DFT results

* CsKNaScF6 (Pmmm): GGA-PBE mean distance from Cs to its 12 nearest neighbours 3.178 Å